First-principles data

r2SCAN+rVV10 run on Ba3SrCu4 (space group No. 156) finished: calculated band gap = 0.00 eV
hybrid DFT (HSE06) run on Sr3Ca2Bi3 (space group No. 193) finished: calculated band gap = 0.00 eV